Computed values

Formula & System & Method & Remark & Electron affinity (EA) [eV] \\
\hline
WMoS4 & sheet & DFT (r2SCAN) & - & 4.24 \\
SnSe (stannous selenide) & nanosheet, in the unit cell of GeSe & DFT-PBEsol & - & 3.22 \\
ZrSe$_2$ (zirconium(IV) selenide) & nanosheet, uniaxial ε = -2.4% along the shortest lattice translation & DFT-PBE & - & 5.18 \\
AlBSb$_2$ & nanosheet & hybrid DFT (HSE06) & - & 3.82 \\
MnBi2Te4 & sheet & DFT-PBEsol & - & 4.17 \\
Sb$_2$SeTe$_2$ & nanosheet, under an in-plane biaxial strain of +2.4% & DFT (r2SCAN) & - & 4.69 \\
Mo$_2$SSe$_3$ & nanosheet, uniaxial ε = +4% along the shortest lattice translation & hybrid DFT (HSE06) & doubtful & 3.98 \\
BiSbSTe2 & sheet & DFT-PBE & doubtful & 5.01 \\
Sn4S5Se3 & sheet, -1% uniaxial strain in its plane, at right angles to a shortest lattice vector & DFT (LDA) & doubtful & 5.37 \\
Ge$_2$SeTe & nanosheet, under an in-plane biaxial strain of +6% & DFT (LDA) & - & 4.24 \\
SnSSe & sheet & WC & doubtful & 5.22 \\
TiMo$_3$S$_6$Se$_2$ & nanosheet, under an in-plane biaxial strain of +3% & MS2 & doubtful & 5.92 \\
AuCl & sheet & PBE+D3 & - & 3.54 \\
VS2 & sheet, +1% biaxial strain in its plane & hybrid DFT (HSE06) & - & 5.92 \\
In$_2$SeS & nanosheet, under an in-plane biaxial strain of +2.4% & DFT-PBEsol & doubtful & 4.79 \\
GeSb$_2$Se$_2$Te$_2$ & nanosheet, under an in-plane biaxial strain of +2.4% & DFT (LDA) & doubtful & 5.87 \\
SnBiSbSe$_4$ & nanosheet & DFT-PBEsol & doubtful & 4.99 \\
PtSSe & nanosheet & rev-vdW-DF2 & doubtful & 4.23 \\
BiTeI (bismuth tellurium iodide) & nanosheet, under an in-plane biaxial strain of -1% & HSE03 & doubtful & 4.12 \\
MgCdCl4 & freestanding sheet, uniaxially strained in-plane by +1%, normal to a shortest lattice vector & HSE06@PBE & - & 3.12 \\
BiSbTe3 & sheet & DFT-PBE & - & 4.44 \\
MoSeTe & sheet, +1.2% biaxial strain in its plane & DFT (r2SCAN) & - & 4.13 \\
InTe (indium(II) telluride) & nanosheet & hybrid DFT (HSE06) & - & 3.45 \\
GaSbSTe$_2$ & nanosheet & DFT (LDA) & doubtful & 5.61 \\
Hf$_2$Ti$_2$S$_4$TeSe$_3$ & nanosheet, uniaxial ε = +0.75% along the shortest lattice translation & revPBE & doubtful & 5.25 \\
BeSiCSe & sheet, on the lattice of BeSiCTe & DFT (r2SCAN) & doubtful & 4.29 \\
HSnPO$_3$ & nanosheet & DFT (r2SCAN) & - & 1.79 \\
GaN (gallium mononitride) & nanosheet & rSCAN & - & 3.14 \\
ZnO (zinc monoxide) & nanosheet & DFT-PBEsol & - & 3.45 \\
ZrS$_2$ (zirconium disulphide) & nanosheet & DFT (LDA) & - & 5.53 \\
SnBiScTe$_4$ & nanosheet & DFT-PBE & doubtful & 3.78 \\
HfTiS$_2$Se$_2$ & nanosheet & SCAN & - & 5.44 \\